formula, space group, functional, result
Cr5Co6Ru, Cmmm, DFT (r2SCAN), plasma frequency 4.15 eV; Fermi velocity vF (rms) 3.63 ×10⁵ m/s; bulk resistivity × electron mean free path 11.5 ×10⁻¹⁶ Ω m²; smallest intraband plasma frequency 3.95 eV; highest plasma frequency ωp in any direction 4.41 eV; resistivity × MFP along the best axis 10.1 ×10⁻¹⁶ Ω m²
HfMoCu, P4/nmm, DFT (r2SCAN), plasma frequency 4.69 eV; Fermi velocity vF (rms) 5.64 ×10⁵ m/s; bulk resistivity × electron mean free path 13.1 ×10⁻¹⁶ Ω m²; smallest intraband plasma frequency 3.38 eV; highest plasma frequency ωp in any direction 5.22 eV; resistivity × MFP along the best axis 10.6 ×10⁻¹⁶ Ω m²
Na2Eu2Ti3O10, I4/mmm, DFT (r2SCAN), plasma frequency 0.75 eV; Fermi velocity vF (rms) 0.81 ×10⁵ m/s; bulk resistivity × electron mean free path 94.0 ×10⁻¹⁶ Ω m²; smallest intraband plasma frequency 0.05 eV; highest plasma frequency ωp in any direction 0.91 eV; resistivity × MFP along the best axis 62.7 ×10⁻¹⁶ Ω m²
Zr2FeCu, Fm-3m, DFT (r2SCAN), plasma frequency 4.43 eV; Fermi velocity vF (rms) 4.15 ×10⁵ m/s; bulk resistivity × electron mean free path 11.3 ×10⁻¹⁶ Ω m²; spin polarization P of the electric current 31 %
SrCaAu, I4mm, DFT (r2SCAN), plasma frequency 4.57 eV; Fermi velocity vF (rms) 5.94 ×10⁵ m/s; bulk resistivity × electron mean free path 15.5 ×10⁻¹⁶ Ω m²; smallest intraband plasma frequency 4.48 eV; highest plasma frequency ωp in any direction 4.62 eV; resistivity × MFP along the best axis 14.8 ×10⁻¹⁶ Ω m²
Hf5Zr, P-62m, DFT (r2SCAN), plasma frequency 3.84 eV; Fermi velocity vF (rms) 4.50 ×10⁵ m/s; bulk resistivity × electron mean free path 15.6 ×10⁻¹⁶ Ω m²; smallest intraband plasma frequency 3.73 eV; highest plasma frequency ωp in any direction 4.06 eV; resistivity × MFP along the best axis 12.9 ×10⁻¹⁶ Ω m²
MgCrSe2, P4/mmm, DFT (r2SCAN), plasma frequency 3.43 eV; Fermi velocity vF (rms) 6.68 ×10⁵ m/s; bulk resistivity × electron mean free path 28.2 ×10⁻¹⁶ Ω m²; smallest intraband plasma frequency 3.43 eV; highest plasma frequency ωp in any direction 3.44 eV; resistivity × MFP along the best axis 28.2 ×10⁻¹⁶ Ω m²
SrMg6Ga4, P-6m2, DFT (r2SCAN), plasma frequency 3.92 eV; Fermi velocity vF (rms) 6.54 ×10⁵ m/s; bulk resistivity × electron mean free path 21.9 ×10⁻¹⁶ Ω m²; smallest intraband plasma frequency 3.63 eV; highest plasma frequency ωp in any direction 4.45 eV; resistivity × MFP along the best axis 17.3 ×10⁻¹⁶ Ω m²